Calculated properties

FeNi4Zn2Sn in P4/mmm by PBEsol (remark: not the ground state) → magnetic moment 0.4 μB/atom
Sc3Co2Ga in P4/mmm, spins alternating (100) planes by PBEsol → magnetic moment 0.0 μB/atom
Ti2CrCoPt2Al2 in Pmmm, +1.5% uniaxial strain along [100], other dimensions held by r2SCAN (remark: doubtful) → magnetic moment 0.1 μB/atom
Na3Mn2BiO6 in C2, +2.25% biaxial strain in the (001) plane by WC → magnetic moment 0.0 μB/atom
Rb2CuNiCl6 in P-3m1 by r2SCAN+SOC → magnetic moment 0.3 μB/atom
CoNiInSb in Pmma by HSE06 (remark: doubtful: the cells may be in different spin or electronic states, so their differences needn't come from the stated change) → magnetic moment 0.4 μB/atom
SeO4 in C2/c by rVV10 (remark: not the ground state) → magnetic moment 0.4 μB/atom
Ti4Co5Al in P4/mmm by r2SCAN → magnetic moment 0.4 μB/atom
Mn6FeInO2 in Fm-3m, -3.6% biaxial strain in the (001) plane, other dimensions held by PBEsol → magnetic moment 1.8 μB/atom
W2VSe4Te2 in P3m1 by LDA → magnetic moment 0.1 μB/atom
In2VCl5Br in I4mm by vdW-DF2 → magnetic moment 0.1 μB/atom
Hf2TiVO8 in Pmm2, at 1.5 GPa by PBEsol → magnetic moment 0.1 μB/atom
CoPt2 in Immm, spins parallel by vdW-DF2 → magnetic moment 0.9 μB/atom
Nd2Co2Al in Immm, at 10 GPa by PBEsol → magnetic moment 1.2 μB/atom
MnGeBr4 in C2/m by rVV10 → magnetic moment 0.8 μB/atom
SrCuMnGe2 in I-4m2, +3% uniaxial strain along [001] by r2SCAN → magnetic moment 0.8 μB/atom
β-CeZnPO, -0.75% biaxial strain in the (10-10) plane by PBEsol → magnetic moment 0.2 μB/atom
Co5PbGe in P4/mmm by r2SCAN (remark: doubtful: the cell isn't fully relaxed) → magnetic moment 1.1 μB/atom
NiNbO3 in R-3c by LDA → magnetic moment 0.2 μB/atom
BaFeSbO6 in P312 by PBEsol → magnetic moment 0.3 μB/atom
MnPd6In in P4/mmm by WC → magnetic moment 0.5 μB/atom
Mn7Co in R-3m by HISS → magnetic moment 4.0 μB/atom
AgFeClBr3 in P1 by BLYP → magnetic moment 0.0 μB/atom
Ti3Cu4 in I4/mmm, -2.4% uniaxial strain along [001] by r2SCAN → magnetic moment 0.1 μB/atom
Zr2TaMn3 in P4/mmm by PBEsol (remark: doubtful) → magnetic moment 0.1 μB/atom
Ru8Co in I4/mmm by PBEsol → magnetic moment 0.3 μB/atom
LaCrO4 in C2/c by vdW-DF2 → magnetic moment 0.2 μB/atom
B2 NiMn in Pm-3m by LDA → magnetic moment 2.1 μB/atom
NbVSe4 in Pm by vdW-DF → magnetic moment 0.3 μB/atom
BaSrLa2CoTe2O12 in R3 by r2SCAN+rVV10 → magnetic moment 0.2 μB/atom
Cs2CrClBr5 in I4mm, spins alternating (001) planes by r2SCAN → magnetic moment 0.0 μB/atom
CrFeCo4Al2 in R-3m by r2SCAN+rVV10 → magnetic moment 1.0 μB/atom